First-principles data

Task: estimate the BEEF-vdW on rescaled rev-vdW-DF2 geometries result for subsurface O interstitial in Ru(10-10) (the most weakly bound atom of an adsorbed layer of 4.3 O atoms/nm² (3 per cell), with the others left on the surface, most stable site up to 2.15 Å deep) (remark: the same calculation in rev-vdW-DF2 missed its lab check on pure metals).
Answer: relative energy vs. surface O 3.20 eV

Q: What does LAK on r²SCAN geometries give for an O atom (bonded to 4 Zn; 3.59 Å from the defect) at an O vacancy (charge +2; the missing O was bonded to 1 Ga and 3 Zn; nearest metals Zn at 1.8 Å, Zn at 2.1 Å, Zn at 2.3 Å, Ga at 2.5 Å and Zn at 3.2 Å) in amorphous Ga-Zn oxide (Ga:Zn = 1:5) (remark: such values missed their lab check; a learned potential made the glass)?
A: The ¹⁷O quadrupole coupling constant (C_Q) is -1.83 MHz.

Task: estimate the RPBE//rev-vdW-DF2 result for the reaction Ni(Me-amd)2* → Ni(CH3NC(CH3)NCH2)(Me-amd)* + H* on Al/Ni-terminated NiAl(110) precovered with 7.3 CH3 per nm² (1.64 nm² cell, Me-amd: N,N'-dimethylacetamidinate) (remark: the surface itself rearranges; a bond is so stretched that an adsorbate may be little more than its pieces; the layer rearranges into a higher form than its reference, and a lower one may exist; the barrier may be far too high, as the path may not begin at the reactant's lowest pose; the reactant is unbound in this method, so this means little).
Answer: barrier height from the adsorbed reactant to the transition state 1.89 eV

Q: What does harmonic transition-state theory on optB88-vdW//rev-vdW-DF2 give for SiH4(a) → SiH3(a) + H(a) on Si-terminated t-MoSi2(112) predosed to a coverage of 6.5 Br atoms/nm² (1.24 nm² cell) (remark: the same calculation in rev-vdW-DF2 missed its lab check on clean surfaces' barriers; the layer has a lower arrangement that the search missed; the surface itself rearranges; the layer rearranges into a higher form than its reference, and a lower one may exist)?
A: The log10 of the unblocked reaction probability per gas-surface encounter at 300 °C (no blocking by the layer) is -6.6.